Calculated properties

According to HSE06-D3(BJ)//r²SCAN+rVV10, the reaction O-SiH2(NHtBu)* + H2O + H2O → O-SiH2(OH)* + tBuNH2 + H2O (co-reactant's ligand exchange; following O-H* + SiH2(NHtBu)2 → O-SiH2(NHtBu)* + tBuNH2; the grafted Si is bonded to one O of the surface) on α-cristobalite SiO<sub>2</sub>(101) surface with a single-silanol density of 4.9 nm⁻² (slab model with a 1.63 nm² lateral cell) (remark: r2SCAN+rVV10 missed its lab check on barriers; a higher saddle may lie on the way; a lower path may exist) has a forward reaction barrier from the adsorbed state of 0.90 eV, a ΔE<sub>TS</sub> with reactants at infinite separation as reference of -0.30 eV, a backward barrier from the adsorbed products of 0.96 eV and an overall reaction barrier, maximum energy rise from any state to a subsequent state, including product desorption of 1.17 eV.

At the ωB97M-V//r²SCAN+rVV10 level, the reaction PH3(g) + H* → PH2* + H2(g) (exchange with a surface group; the two bonds swap partners) at a surface Si atom on H-covered Si(111) (1.15 nm² cell) (remark: not checked against measurements) shows a forward reaction barrier from the adsorbed state of 2.47 eV, a ΔE<sub>TS</sub> with reactants at infinite separation as reference of 2.31 eV, a backward barrier from the adsorbed products of 2.61 eV and an overall reaction barrier, maximum energy rise from any state to a subsequent state, including product desorption of 2.47 eV.